Calculated properties

Task: estimate the rev-vdW-DF2 result for an ordered monolayer of the alcohol C4H10O (R-OH → RO* + ½ H2, R = butyl) on clean W(110) (3.54 molecules per nm², 1 per cell).
Answer: N_gauche in the tails 0 per cell, average number of bonds to the surface 3 per molecule and mean bonding distance between oxygen in the molecule and tungsten in the surface 2.21 Å